Calculated properties

Crystal  Case  Functional  Remark  Result
non-crystalline SiOCN with 11 atom % H (represented by Si₄₀O₄₀N₁₈C₁₀H₁₄)  reaction Si-C + CH3OH → Si-OCH3 + H-C of one molecule with one Si-C bond, lowest value found among bonds of this type  PBE0-D3(BJ) on r2SCAN+rVV10 geometries  barely checked against measurements; the glass is a bond-switching model; probably about 0.2 eV too low, to judge by coupled cluster on molecules  transition-state energy (relative to the free gas and the empty glass) 0.40 eV
glassy Ta₂O₅  reaction Ta-O + CH3OH → Ta-OCH3 + H-O of one molecule with one Ta-O bond, single typical site: bond length 2.11 Å, Ta under attack with 6 O neighbors, departing O with 3 Ta neighbors and angles to the bond of 104° and 127°  PBE0-D3(BJ) on r2SCAN+rVV10 geometries  barely checked against measurements; a learned potential made the glass; other bonds change too; probably about 0.2 eV too low, to judge by coupled cluster on molecules; the search is unsure in glasses with a metal; the attacked bond doesn't fully break; includes a lasting rearrangement of the glass  transition-state energy (relative to the free gas and the empty glass) 2.24 eV
α-cristobalite SiO₂(101) slab terminated by 4.9 single Si–OH groups per nm² of surface  etch step (*O)2(*S)SiF + HF(g) + NH3(g) → (*O)2SiF2 + *SH + NH3(g) (HF breaking the Si-S back bond, with NH3 as the proton's relay; S in place of one of the site's O neighbours), lateral cell size: 1.63 nm²  r2SCAN+rVV10  this method missed its lab check on barriers  transition-state energy (relative to the separated reactants) -0.66 eV; reverse barrier (from the adsorbed products) 0.28 eV
Si(100)-(2×1), with one H on each dimer atom  reaction Si-H* + Co(iPr-amd)2 → Si-Co(iPr-amd)* + HiPr-amd (ligand exchange on a hydrogen-ended surface; iPr-amd = N,N'-diisopropylacetamidinato), 1.18 nm² cell  rev-vdW-DF2//r2SCAN+rVV10  not checked against measurements; a structure isn't fully relaxed; crowded by its periodic images  transition-state energy (relative to the separated reactants) -0.15 eV
hydrogen-free silicon oxycarbide glass with 9 atomic percent carbon (simulated as Si₄₂C₁₀O₆₄)  reaction Si-O + H2S → Si-SH + H-O of one molecule with one Si-O bond, average of 3 typical bonds  PBE0-D3(BJ) on r2SCAN+rVV10 geometries  barely checked against measurements; the glass is a bond-switching model; probably about 0.2 eV too low, to judge by coupled cluster on molecules; at some sites a higher saddle may lie on the way  transition-state energy (relative to the free gas and the empty glass) 2.26 eV; activation barrier (from the molecule's lowest state beside the bond) 2.77 eV
amorphous TeO2  reaction Te-O + H2O → Te-OH + H-O of one molecule with one Te-O bond, at one 2.13 Å bond picked as typical, with the attacked Te bonded to 4 O, and the leaving O to 2 Te at an angle of 132° to the bond  r2SCAN+rVV10  barely checked against measurements; a learned potential made the glass; probably about 0.2 eV too low, to judge by coupled cluster on molecules  transition-state energy (relative to the free gas and the empty glass) 1.03 eV
a-SiO₂ (1 OH per 6 Si, Si₃₆O₇₅H₆ supercell)  reaction Si-O + CH3OH → Si-OCH3 + H-O of one molecule with one Si-O bond, attack on the Si of an SiO4 unit at one 1.63 Å bond chosen for a low saddle point, leaving O shared by 2 Si with a bridging angle of 136°  PBE0-D3(BJ) on r2SCAN+rVV10 geometries  barely checked against measurements; the glass is a bond-switching model; probably about 0.2 eV too low, to judge by coupled cluster on molecules  transition-state energy (relative to the free gas and the empty glass) 0.45 eV
glassy Al₃O₃N  reaction Al-N + NH3 → Al-NH2 + H-N of one molecule with one Al-N bond, attack at Al bearing 1 O and 3 N, at one 2.04 Å bond selected for a low-energy TS, leaving N attached to 4 Al with its other bonds at 107°, 110° and 112° to this one  r2SCAN+rVV10  barely checked against measurements; a learned potential made the glass; other bonds change too; probably about 0.2 eV too low, to judge by coupled cluster on molecules; the search is unsure in glasses with a metal  transition-state energy (relative to the free gas and the empty glass) 1.10 eV
glassy As₂Se₃  reaction As-As + H2 → As-H + H-As of one molecule with one As-As bond, one selected 2.54 Å bond with a low TS, the attacked As bonded to 2 Se and 1 As, the leaving As bonded to 2 Se and 1 As at 84° and 99° to the bond  r2SCAN on r2SCAN+rVV10 geometries  barely checked against measurements; a learned potential made the glass; other bonds change too; probably about 0.2 eV too low, to judge by coupled cluster on molecules; the gap nearly closes, so one determinant may be unreliable  transition-state energy (relative to the free gas and the empty glass) 1.94 eV; activation barrier (from the molecule's lowest state beside the bond) 1.88 eV
hydroxylated TiO₂ (anatase) (001), 4.7 terminal OH/nm^2  reaction (O)2Ti(NMe2)2* + H2O → (O)2Ti(NMe2)(OH)* + HNMe2 (co-reactant's ligand exchange; following O-H* + Ti(NMe2)4 → O-Ti(NMe2)3* + HNMe2 and then O-H* + O-Ti(NMe2)3* → (O)2Ti(NMe2)2* + HNMe2; the grafted Ti is bonded to two O of the surface), 1.28 nm² simulation cell  HSE06-D3(BJ)//r2SCAN+rVV10  r2SCAN+rVV10 missed its lab check on barriers; the starting fragment isn't quite the equation's  transition-state energy (relative to the separated reactants) -0.03 eV; reverse barrier (from the adsorbed products) 1.09 eV; overall barrier (largest rise from any state to a later one, desorption included) 0.93 eV
organosilicate glass (SiCOH) with 25% of its bridges as Si-CH₂-Si (Si₃₂C₁₆O₄₈H₃₂ model)  reaction Si-O + CH3OH → Si-OCH3 + H-O of one molecule with one Si-O bond, attack on the Si of an SiO4 unit at one 1.63 Å bond chosen for a low saddle point, leaving O shared by 2 Si with a bridging angle of 134°  r2SCAN+rVV10  barely checked against measurements; the glass is a bond-switching model; probably about 0.2 eV too low, to judge by coupled cluster on molecules  transition-state energy (relative to the free gas and the empty glass) 0.78 eV; activation barrier (from the molecule's lowest state beside the bond) 1.37 eV
(0001) face of beta-Si₃N₄ carrying 6.0 OH and 6.0 NH groups per square nanometer  etch step (*N)SiF3 + HF(g) + HF(g) → *NH + HF(g) + SiF4(g) (HF breaking the last Si-N back bond, with a second HF as the proton's relay; once the site has reacted with 2 HF), lateral cell size: 1.50 nm²  HSE06-D3(BJ)//r2SCAN+rVV10 with a CCSD(T) cluster correction  r2SCAN+rVV10 missed its lab check on barriers; the surface is metastable, as it has a lower form  transition-state energy (relative to the separated reactants) 0.80 eV
(2×1) Ge(100) with H on every dimer atom, one each  etch step (*Ge)2GeBr2 + Br(g) → (*Ge)GeBr3 + *Ge• (Br• breaking the Ge-Ge back bond; once the site has reacted with 1 HBr), in-plane supercell area: 1.28 nm2  rev-vdW-DF2//r2SCAN+rVV10  r2SCAN+rVV10 missed its lab check on barriers; a barrierless path may exist; its electronic state is in doubt; semilocal DFT tends to lower or remove radicals' barriers; the path was followed in a higher electronic state; the saddle covers only part of the step; without the halogen atom's spin-orbit coupling  transition-state energy (relative to the separated reactants) -1.41 eV
amorphous GeS2  reaction S-S + H2 → S-H + H-S of one molecule with one S-S bond, lowest found in a search over such bonds  PBE0-D3(BJ) on r2SCAN+rVV10 geometries  barely checked against measurements; a learned potential made the glass; probably about 0.2 eV too low, to judge by coupled cluster on molecules  transition-state energy (relative to the free gas and the empty glass) 2.09 eV
amorphous HfO2  reaction Hf-O + H2S → Hf-SH + H-O of one molecule with one Hf-O bond, at one 2.01 Å bond picked as typical, with the attacked Hf bonded to 5 O, and the leaving O to 3 Hf at angles of 104° and 137° to the bond  rev-vdW-DF2 on r2SCAN+rVV10 geometries  barely checked against measurements; a learned potential made the glass; other bonds change too; probably about 0.2 eV too low, to judge by coupled cluster on molecules; the search is unsure in glasses with a metal; the attacked bond doesn't fully break  transition-state energy (relative to the free gas and the empty glass) 4.74 eV; activation barrier (from the molecule's lowest state beside the bond) 0.14 eV
hydrogenated amorphous silicon carbonitride (SiCN:H) with 21% H (modelled as Si46N32C26H28)  reaction Si-N + HCl → Si-Cl + H-N of one molecule with one Si-N bond, at one 1.71 Å bond picked for a low transition state and as typical, with the attacked Si bonded to 1 H and 3 N, and the leaving N to 1 H and 2 Si at angles of 92° and 131° to the bond  r2SCAN+rVV10  barely checked against measurements; the glass is a bond-switching model; this glass's gap and easiest reactions may be those of defects; probably about 0.2 eV too low, to judge by coupled cluster on molecules; the highest of 2 saddles; the attacked bond doesn't fully break  transition-state energy (relative to the free gas and the empty glass) -0.42 eV; activation barrier (from the molecule's lowest state beside the bond) 0.17 eV
glassy MgAl₂O₄  reaction Mg-O + HF → Mg-F + H-O of one molecule with one Mg-O bond, one site picked for a low TS, d(Mg–O) = 2.01 Å, CN(attacked Mg) = 5 O, CN(leaving O) = 2 Al + 1 Mg, angles to the bond at O = 98°, 151°  r2SCAN on r2SCAN+rVV10 geometries  barely checked against measurements; a learned potential made the glass; probably about 0.2 eV too low, to judge by coupled cluster on molecules; the search is unsure in glasses with a metal; the attacked bond doesn't fully break  transition-state energy (relative to the free gas and the empty glass) -0.31 eV
glassy CaMgSi₂O₆  reaction Mg-O + NH3 → Mg-NH2 + H-O of one molecule with one Mg-O bond, at one 2.19 Å bond picked as typical, with the attacked Mg bonded to 6 O, and the leaving O to 1 Si, 2 Mg and 1 Ca at angles of 93°, 113° and 138° to the bond  r2SCAN on r2SCAN+rVV10 geometries  barely checked against measurements; a learned potential made the glass; other bonds change too; probably about 0.2 eV too low, to judge by coupled cluster on molecules; the search is unsure in glasses with a metal  transition-state energy (relative to the free gas and the empty glass) 1.87 eV
bare tetragonal W2N(001), of the β-Mo2N type  etch step HF(g) → F (on 1 W) + H (on 1 N) (HF splitting its H-F bond, starting over W and N), 1.46 nm² cell  r2SCAN+rVV10  not checked against measurements; the surface is metastable, as it has a lower form  transition-state energy (relative to the separated reactants) -0.42 eV; reverse barrier 1.42 eV
borophosphosilicate glass with three B and two P to 14 Si (modelled as Si28B6P4O75)  reaction B-O + HBr → B-Br + H-O of one molecule with one B-O bond, at one 1.35 Å bond picked for a low product, with the attacked B bonded to 3 O, and the leaving O to 1 B and 1 Si at an angle of 134° to the bond  r2SCAN+rVV10  barely checked against measurements; the glass is a bond-switching model; probably about 0.2 eV too low, to judge by coupled cluster on molecules; the attacked bond doesn't fully break  transition-state energy (relative to the free gas and the empty glass) 0.75 eV; activation barrier (from the molecule's lowest state beside the bond) 0.63 eV
hydrogenated amorphous silicon carbide (SiC:H) with 42% H (modelled as Si40C44H60)  reaction Si-C + HCl → Si-Cl + H-C of one molecule with one Si-C bond, at one 1.9 Å bond picked for a low transition state, with the attacked Si bonded to 4 C, and the leaving C to 4 Si at angles of 84°, 104° and 136° to the bond  rev-vdW-DF2 on r2SCAN+rVV10 geometries  barely checked against measurements; the glass is a bond-switching model; probably about 0.2 eV too low, to judge by coupled cluster on molecules; the highest of 2 saddles  transition-state energy (relative to the free gas and the empty glass) 0.45 eV; activation barrier (from the molecule's lowest state beside the bond) 0.63 eV
glassy GeSe  reaction Ge-Ge + H2O → Ge-OH + H-Ge of one molecule with one Ge-Ge bond, selected typical bond: 2.5 Å, target Ge coordination: 2 Se and 2 Ge, leaving Ge coordination: 2 Se and 2 Ge, angles to the bond at the leaving atom: 92°, 99°, 144°  r2SCAN on r2SCAN+rVV10 geometries  barely checked against measurements; a learned potential made the glass; probably about 0.2 eV too low, to judge by coupled cluster on molecules  transition-state energy (relative to the free gas and the empty glass) 1.78 eV; activation barrier (from the molecule's lowest state beside the bond) 2.11 eV